Simulation summary

According to HSE03, a two-dimensional structure of ordered In₀.₇₅Ga₀.₂₅S (strained +1% along both in-plane axes) (remark: doubtful) has an ionization potential of 6.78 eV.
According to DFT (PBE), a sheet of GaSe (+0.5% uniaxial strain along a shortest lattice vector) has an ionization potential of 5.80 eV.
At the DFT (PBEsol) level, a sheet of HfZrSe6 (remark: doubtful) shows an ionization potential of 5.16 eV.
According to DFT (PBEsol), a two-dimensional structure of HfSTe (strained +2.25% along both in-plane axes) (remark: doubtful) has an ionization potential of 5.57 eV.
At the DFT (PBE) level, a two-dimensional structure of GaIn₂Sb₃Se₉ (remark: doubtful) shows an ionization potential of 5.17 eV.
At the PBE+D4 level, a two-dimensional structure of ordered AlSe₀.₅S₀.₅ shows an ionization potential of 5.98 eV.
At the PBE+D3(BJ) level, a sheet of Bi4S3Te3 shows an ionization potential of 5.44 eV.
According to DFT (PBE), a two-dimensional structure of MoSSe (uniaxial strain ε_yy = +0.5%, y in-plane and ⊥ shortest lattice vector) (remark: doubtful) has an ionization potential of 5.95 eV.
According to HSEsol, a two-dimensional structure of WTe₂ has an ionization potential of 5.13 eV.
According to DFT-LDA, a two-dimensional structure of CrSBr has an ionization potential of 5.64 eV.
At the HSE06 hybrid DFT level, a two-dimensional structure of ordered Sn₀.₅Ge₀.₅Se (strained +1% along both in-plane axes) (remark: doubtful) shows an ionization potential of 4.90 eV.
According to DFT (PBE), a two-dimensional structure of PbO (uniaxial strain ε_xx = +0.5%, x ∥ shortest lattice vector) has an ionization potential of 4.52 eV.